r2SCAN+rVV10 predicts that bis(ethylcyclopentadienyl)ruthenium adsorbed on a full inhibitor layer of pivalic acid (bound by tBuCOOH → C5H9O2* + ½ H2; 3.4 per nm²) on clean copper (111) surface (1.48 nm² supercell) has a closest-contact distance r_min from adsorbate H to inhibitor H of 2.21 angstrom, a vertical position of the precursor's Ru atom relative to the topmost non-hydrogen atom of the unperturbed layer, positive above of 3.9 angstrom and a net molecular charge in the adsorbed state (Bader partitioning) of 0.00 e.
r2SCAN+rVV10 predicts that bis(ethylcyclopentadienyl)ruthenium adsorbed on a full inhibitor layer of ethanol (bound by EtOH → C2H5O* + ½ H2; 5.4 per nm²), less one molecule per cell, on clean cobalt (0001) surface (1.47 nm² supercell) (remark: the reference layer relaxed to a lower form) has a closest-contact distance r_min from adsorbate H to inhibitor H of 2.19 angstrom, a vertical position of the precursor's Ru atom relative to the topmost non-hydrogen atom of the unperturbed layer, positive above of 2.3 angstrom and a net molecular charge in the adsorbed state (Bader partitioning) of -0.01 e.
r2SCAN+rVV10 gives tetrakis(dimethylamido)hafnium adsorbed on a full inhibitor layer of trimethoxy(propyl)silane (bound by Si(nPr)(OMe)3 → SiC5H13O2* + CH2O* + ½ H2; 2.0 per nm²) on clean tungsten (110) surface (1.48 nm² supercell) (remark: the inhibitors move aside, over an unknown barrier) a closest-contact distance r_min from adsorbate H to inhibitor H of 2.02 angstrom, a vertical position of the precursor's Hf atom relative to the topmost non-hydrogen atom of the unperturbed layer, positive above of 1.0 angstrom and a net molecular charge in the adsorbed state (Bader partitioning) of 0.01 e.
r2SCAN+rVV10 gives tetrakis(dimethylamido)hafnium adsorbed on a full inhibitor layer of pivalic acid (bound by tBuCOOH → C5H9O2* + ½ H2; 3.8 per nm²) on clean ruthenium (0001) surface (1.57 nm² supercell) a closest-contact distance r_min from adsorbate H to inhibitor H of 2.19 angstrom, a vertical position of the precursor's Hf atom relative to the topmost non-hydrogen atom of the unperturbed layer, positive above of 3.6 angstrom and a net molecular charge in the adsorbed state (Bader partitioning) of 0.01 e.